Ir₇Rh₂ in P-31m, (11-20) surface, 7.0 Å film; PBEsol (remark: doubtful); density of states within about 0.2 eV of the Fermi level: 1.376 states/eV per atom
InTi₃ in Pm-3m, (1 1 1) surface, 11.9 Å film; HSE06; density of states within about 0.2 eV of the Fermi level: 0.957 states/eV per atom